Simulation summary

rhombohedral TlCu₃In₆SnTe₁₃ [R3] by r²SCAN+rVV10 => cell volume per atom 33.4 A^3/atom